Simulation summary

With r2SCAN-D4/SMD//B3LYP-D4, we obtain for the aqueous cleavage of the Zr-O bond of Zr(OH)3-OZr(OH)3 (a cluster model of ZrO2) by H3PO4 (1 further explicit water, etchant at 1 mol/L, an alternative to the lowest path found, a path on which the metal first binds the new group) (remark: this method missed its lab check; the metal has fewer neighbors than in many solids, so may react far more easily than its film; the metal may hold too few waters; ωB97M-V's barriers on metals are below measured ones; forms with a further bridge, which can be much lower, were left out) a Gibbs energy barrier at 25 °C (largest rise from the reactants or any minimum reached first) of 53.3 kJ/mol.

Calculations on the aqueous cleavage of the Si-O bond of Si(OH)3-OAl(OH)3⁻ (a cluster model of a silicate of Al) by HF with H3O⁺ (3 further explicit waters, etchant at 1 mol/L, its parts already together, an alternative to the lowest path found, associative path) with LC-ωPBE-D3(BJ)/SMD//B3LYP-D4 (remark: this method missed its lab check; the metal has fewer neighbors than in many solids, so may react far more easily than its film; the metal may hold too few waters; forms with a further bridge, which can be much lower, were left out) yield a Gibbs energy barrier at 25 °C (largest rise from the reactants or any minimum reached first) of 52.9 kJ/mol.

Calculations on the aqueous cleavage of the Si-O bond of SiF3-OSiH3 (a cluster model of SiO2) by H2O2 (keeping its O-O bond) (3 further explicit waters, etchant at 1 mol/L, an alternative to the lowest path found, associative path) with LC-ωPBE-D3(BJ)/SMD//B3LYP-D4 (remark: this method missed its lab check) yield a Gibbs energy barrier at 25 °C (largest rise from the reactants or any minimum reached first) of 64.3 kJ/mol.

With ωB97M-V/SMD//B3LYP-D4, we obtain for the aqueous oxidation of the Si-Ge bond of Si(OH)3-Ge(GeH3)3 (a cluster model of SiGe) by peracetic acid (3 further explicit waters, etchant at 1 mol/L, multistep oxidation) (remark: this method missed its lab check; ωB97M-V's barriers for Ge and SiGe are far above those from measured etch rates) a Gibbs energy barrier at 25 °C (largest rise from the reactants or any minimum reached first) of 68.4 kJ/mol, a log10 of the Eyring rate per bond in s⁻¹ (25 °C, 1 mol/L of etchant) of 0.8 and a log10 of the second-order Eyring rate constant per bond in L mol⁻¹ s⁻¹ (25 °C, dilute limit) of 0.8.

With LC-ωPBE-D3(BJ)/SMD//B3LYP-D4, we obtain for the aqueous cleavage of the Ge-Si bond of GeH3-SiH3 (a cluster model of SiGe) by F⁻ with NH4⁺ (3 further explicit waters, etchant at 1 mol/L, its parts already together, direct path with no adduct) (remark: this method missed its lab check; rough, as its top isn't a saddle; ωB97M-V's barriers for Ge and SiGe are far above those from measured etch rates) a Gibbs energy barrier at 25 °C (largest rise from the reactants or any minimum reached first) of 181.0 kJ/mol and a log10 of the Eyring rate per bond in s⁻¹ (25 °C, 1 mol/L of preassociated etchant) of -18.9.

With PBE0-D3(BJ)/SMD//B3LYP-D4, we obtain for HCl-induced Hf–O bond scission in Hf(OH)3-OSi(OH)3 (a cluster representing hafnium silicate) in water (pathway with the new ligand coordinating to the metal first, 3 additional explicit waters, preformed etchant complex at 1 mol/L) (remark: this method missed its lab check; the metal has fewer neighbors than in many solids, so may react far more easily than its film; the metal may hold too few waters; ωB97M-V's barriers on metals are below measured ones; forms with a further bridge, which can be much lower, were left out) a Gibbs energy barrier at 25 °C (largest rise from the reactants or any minimum reached first) of 72.2 kJ/mol and a log10 of the Eyring rate per bond in s⁻¹ (25 °C, 1 mol/L of preassociated etchant) of 0.1.

With PBE0-D3(BJ)/SMD//B3LYP-D4, we obtain for the aqueous reaction of HF2⁻ and NH4⁺ with Si(NH2)F2-N(SiH3)2 (a model cluster for Si3N4) that breaks the Si–N bond (3 more waters included explicitly, 1 mol dm⁻³ etchant with its components already associated, proceeds associatively) (remark: this method missed its lab check; probably overstates the barrier, as another protonated group would leave first; ωB97M-V's Si-N barriers are far below those from measured etch rates) a Gibbs energy barrier at 25 °C (largest rise from the reactants or any minimum reached first) of 39.2 kJ/mol and a log10 of the Eyring rate per bond in s⁻¹ (25 °C, 1 mol/L of preassociated etchant) of 5.9.

Calculations on Nb–O bond cleavage in NbO(OH)2-ONbO(OH)2 (a cluster model of Nb2O5) by HF2⁻ in aqueous solution (pathway other than the lowest located, new ligand first coordinates at the metal center, 3 additional waters treated explicitly, 1 molar etchant) with LC-ωPBE-D3(BJ)/SMD//B3LYP-D4 (remark: this method missed its lab check; rough, as a constrained structure stands in for a saddle; the metal has fewer neighbors than in many solids, so may react far more easily than its film; the metal may hold too few waters; ωB97M-V's barriers on metals are below measured ones; forms with a further bridge, which can be much lower, were left out) yield a Gibbs energy barrier at 25 °C (largest rise from the reactants or any minimum reached first) of 53.1 kJ/mol.

Calculations on the aqueous-phase reaction of HF with the cyclic silicon nitride cluster Si(OH)2NH(SiH2NH) that breaks the Si–N bond of Si(OH)2-NH (microsolvated by 3 additional H2O, c(etchant) = 1 mol/L, direct path without an adduct) with ωB97M-V/C-PCM//B3LYP-D4 (remark: this method missed its lab check; ωB97M-V's Si-N barriers are far below those from measured etch rates) yield a Gibbs energy barrier at 25 °C (largest rise from the reactants or any minimum reached first) of 26.3 kJ/mol and a log10 of the Eyring rate per bond in s⁻¹ (25 °C, 1 mol/L of etchant) of 8.2.

Calculations on the silicon nitride wet-etch step in which H2O cleaves the Si-N bond of the model cluster Si(OH)3-NHSi(NH2)3 in aqueous solution (neat H₂O, 3 added explicit H₂O, associative route other than the lowest-lying one located) with PBE0-D3(BJ)/SMD//B3LYP-D4 (remark: this method missed its lab check; ωB97M-V's Si-N barriers are far below those from measured etch rates) yield a Gibbs energy barrier at 25 °C (largest rise from the reactants or any minimum reached first) of 77.8 kJ/mol.

With r2SCAN-D4/SMD//B3LYP-D4, we obtain for Al–P bond scission in AlCl2(H2O)-PH2, a molecular model of AlP, via acidic hydrolysis with H3O⁺ in water (hydrolysis in 1 M etchant with 3 extra explicit solvent waters) (remark: this method missed its lab check; the metal has fewer neighbors than in many solids, so may react far more easily than its film; the metal may hold too few waters; ωB97M-V's barriers on metals are below measured ones) a Gibbs energy barrier at 25 °C (largest rise from the reactants or any minimum reached first) of 24.5 kJ/mol and a log10 of the Eyring rate per bond in s⁻¹ (25 °C, 1 mol/L of etchant) of 8.5.

With PBE0-D3(BJ)/SMD//B3LYP-D4, we obtain for the aqueous cleavage of the In-O bond of In(OH)F(H2O)-OIn(OH)2(H2O) (a cluster model of In2O3) by HF (3 further explicit waters, etchant at 1 mol/L, a path on which the metal first binds the new group) (remark: this method missed its lab check; the metal has fewer neighbors than in many solids, so may react far more easily than its film; the metal may hold too few waters; ωB97M-V's barriers on metals are below measured ones; forms with a further bridge, which can be much lower, were left out) a Gibbs energy barrier at 25 °C (largest rise from the reactants or any minimum reached first) of 42.5 kJ/mol and a log10 of the Eyring rate per bond in s⁻¹ (25 °C, 1 mol/L of etchant) of 5.3.

Calculations on the aqueous cleavage of the Si-O bond of SiF3-OSn(OH)3 (a cluster model of a silicate of Sn) by HF2⁻ (3 further explicit waters, etchant at 1 mol/L, a second alternative to the lowest path found, associative path) with r2SCAN-D4/SMD//B3LYP-D4 (remark: this method missed its lab check; the metal has fewer neighbors than in many solids, so may react far more easily than its film; the metal may hold too few waters; forms with a further bridge, which can be much lower, were left out) yield a Gibbs energy barrier at 25 °C (largest rise from the reactants or any minimum reached first) of 44.4 kJ/mol.

Calculations on the NH3-facilitated reaction of water with SiF3-SiH3 (a silicon cluster model) that breaks the Si–Si bond in aqueous solution (microsolvated by 3 extra waters, 1 mol/L etchant, associative route) with ωB97M-V/C-PCM//B3LYP-D4 (remark: this method missed its lab check) yield a Gibbs energy barrier at 25 °C (largest rise from the reactants or any minimum reached first) of 73.9 kJ/mol and a log10 of the Eyring rate per bond in s⁻¹ (25 °C, 1 mol/L of etchant) of -0.1.

With PBE0-D3(BJ)/SMD//B3LYP-D4, we obtain for the aqueous oxidation of the Si(OH)2-Si back bond at an edge site of an H-capped Si10 cluster modelling silicon (100), by H2O2 with HCl (3 extra explicit water molecules, etchant 1 M with components pre-complexed, non-lowest alternative, multi-step oxidation) (remark: this method missed its lab check) a Gibbs energy barrier at 25 °C (largest rise from the reactants or any minimum reached first) of 90.4 kJ/mol.

Calculations on aqueous-phase rupture of the Si-H bond of the Si model Si(SiH3)2(OH)-H by HF accompanied by H3O⁺ (3 more waters included explicitly, 1 mol dm⁻³ etchant with its components already associated, proceeds associatively) with r2SCAN-D4/SMD//B3LYP-D4 (remark: this method missed its lab check) yield a Gibbs energy barrier at 25 °C (largest rise from the reactants or any minimum reached first) of 54.2 kJ/mol and a log10 of the Eyring rate per bond in s⁻¹ (25 °C, 1 mol/L of preassociated etchant) of 3.3.

Calculations on Si-O scission by H3PO4(aq) in Si(OH)3-OSn(OH)3 (Sn silicate cluster) (explicit solvation by 3 further H2O, 1 mol dm⁻³ etchant, associative mechanism as an alternative to the lowest route found) with ωB97M-V/C-PCM//B3LYP-D4 (remark: this method missed its lab check; the metal has fewer neighbors than in many solids, so may react far more easily than its film; the metal may hold too few waters; forms with a further bridge, which can be much lower, were left out) yield a Gibbs energy barrier at 25 °C (largest rise from the reactants or any minimum reached first) of 75.1 kJ/mol.

Calculations on the Si-O bond-breaking step in the wet etch of Si(CH3)2(OH)-OSiH3 (low-k organosilicate glass cluster model) by aqueous F⁻ with NH4⁺ (3 more waters included explicitly, 1 mol dm⁻³ etchant with its components already associated, proceeds associatively) with PBE0-D3(BJ)/SMD//B3LYP-D4 (remark: this method missed its lab check) yield a Gibbs energy barrier at 25 °C (largest rise from the reactants or any minimum reached first) of 75.7 kJ/mol and a log10 of the Eyring rate per bond in s⁻¹ (25 °C, 1 mol/L of preassociated etchant) of -0.5.

Calculations on Zr-O bond breaking by H3PO4(aq) in ZrO2 modeled as a Zr(OH)2F-OZr(OH)3 cluster (microsolvated by 3 extra waters, 1 mol/L etchant, metal binds the entering ligand first) with r2SCAN-D4/SMD//B3LYP-D4 (remark: this method missed its lab check; the metal has fewer neighbors than in many solids, so may react far more easily than its film; the metal may hold too few waters; ωB97M-V's barriers on metals are below measured ones; forms with a further bridge, which can be much lower, were left out) yield a Gibbs energy barrier at 25 °C (largest rise from the reactants or any minimum reached first, even off the path) of 43.3 kJ/mol and a log10 of the Eyring rate per bond in s⁻¹ (25 °C, 1 mol/L of etchant) of 5.2.

Calculations on the aqueous cleavage of the Cd-Te bond of Cd(OH)(H2O)2-TeH (a cluster model of CdTe) by HCl (3 further explicit waters, etchant at 1 mol/L, its parts already together, a path on which the metal first binds the new group) with LC-ωPBE-D3(BJ)/SMD//B3LYP-D4 (remark: this method missed its lab check; the metal has fewer neighbors than in many solids, so may react far more easily than its film; the metal may hold too few waters; ωB97M-V's barriers on metals are below measured ones) yield a Gibbs energy barrier at 25 °C (largest rise from the reactants or any minimum reached first) of 56.2 kJ/mol and a log10 of the Eyring rate per bond in s⁻¹ (25 °C, 1 mol/L of preassociated etchant) of 2.9.

With ωB97M-V/SMD//B3LYP-D4, we obtain for the aqueous cleavage of the Ti-N bond of Ti(OOH)(OH)2-NHTi(OH)3 (a cluster model of titanium nitride in peroxide) by HF with H3O⁺ (3 further explicit waters, etchant at 1 mol/L, its parts already together, a path on which the metal first binds the new group) (remark: this method missed its lab check; the metal has fewer neighbors than in many solids, so may react far more easily than its film; the metal may hold too few waters; ωB97M-V's barriers on metals are below measured ones; forms with a further bridge, which can be much lower, were left out) a Gibbs energy barrier at 25 °C (largest rise from the reactants or any minimum reached first) of 31.9 kJ/mol and a log10 of the Eyring rate per bond in s⁻¹ (25 °C, 1 mol/L of preassociated etchant) of 7.2.

Calculations on the Si–N bond-breaking reaction of Si(NH2)2(OH)-NH2 (a cluster representing silicon nitride) with HF and HCl in water (3 more waters included explicitly, 1 mol dm⁻³ etchant with its components already associated, proceeds associatively) with r2SCAN-D4/SMD//B3LYP-D4 (remark: this method missed its lab check; ωB97M-V's Si-N barriers are far below those from measured etch rates) yield a Gibbs energy barrier at 25 °C (largest rise from the reactants or any minimum reached first) of 35.1 kJ/mol and a log10 of the Eyring rate per bond in s⁻¹ (25 °C, 1 mol/L of preassociated etchant) of 6.6.

Calculations on the aqueous oxidation of the Si-B bond of SiH2(OH)-BH3⁻ (a cluster model of boron-doped silicon) by H2O2 with NH3 (3 extra explicit water molecules, etchant 1 M with components pre-complexed, non-lowest alternative, multi-step oxidation) with ωB97M-V/C-PCM//B3LYP-D4 (remark: this method missed its lab check) yield a Gibbs energy barrier at 25 °C (largest rise from the reactants or any minimum reached first) of 119.3 kJ/mol.

With ωB97M-V/SMD//B3LYP-D4, we obtain for aqueous-phase acidic hydrolysis of the silicon–nitrogen bond by H3O⁺ in silicon nitride modeled as the Si(NH2)2(OH)-NHSiH3 cluster (explicit solvation by 4 further H2O, 1 mol dm⁻³ etchant, associative mechanism as an alternative to the lowest route found) (remark: this method missed its lab check; ωB97M-V's Si-N barriers are far below those from measured etch rates) a Gibbs energy barrier at 25 °C (largest rise from the reactants or any minimum reached first) of 71.6 kJ/mol.